Simulation summary

rev-vdW-DF2 gives CCHCHCHCC* + O* → CCCHCHCC* + OH* on Ir(100) a TS C···H distance (bond cleavage) of 1.55 Å, a length of the forming H-O bond in the transition state of 1.20 Å, a ν‡ (magnitude of the imaginary frequency, fixed slab) of 1572 cm^-1, a Bader charge on the adsorbate in the transition state (net) of -1.47 e and an E_ZPE(TS) − E_ZPE(IS) of -0.15 eV.
rev-vdW-DF2 gives the reaction CH2CCHC* → CHCCHC* + H* on Al/Cu-terminated θ-CuAl2(101) (remark: the surface itself rearranges) a TS C···H distance (bond cleavage) of 1.69 Å, a ν‡ (magnitude of the imaginary frequency, fixed slab) of 955 cm^-1, a Bader charge on the adsorbate in the transition state (net) of -3.49 e and an E_ZPE(TS) − E_ZPE(IS) of -0.17 eV.
rev-vdW-DF2 gives the dissociation of adsorbed HCOOH into COOH* and H* on Rh(111) bearing 1.3 hexafluoroacetylacetonate per nm² (1.57 nm² cell, hfac: hexafluoroacetylacetonate) a TS C···H distance (bond cleavage) of 1.21 Å, a ν‡ (magnitude of the imaginary frequency, fixed slab) of 128 cm^-1, a Bader charge on the adsorbate in the transition state (net) of -0.11 e and an E_ZPE(TS) − E_ZPE(IS) of -0.08 eV.
rev-vdW-DF2 gives the reaction (CH3)3CNH2* → CH3C(CH2)(CH3)NH2* + H* on Ru(0001) precovered with 1.9 (MeCp) per nm² (1.59 nm² cell) a TS C···H distance (bond cleavage) of 1.53 Å, a ν‡ (magnitude of the imaginary frequency, fixed slab) of 1021 cm^-1, a Bader charge on the adsorbate in the transition state (net) of -0.12 e and an E_ZPE(TS) − E_ZPE(IS) of -0.17 eV.